Computed values

Crystal	Symmetry	Functional	Energy of mixing from ReGaSi and MnGaSi in the P4/nmm structure [meV/atom]
Ga4Re3MnSi4	No. 107	SOGGA11	8.974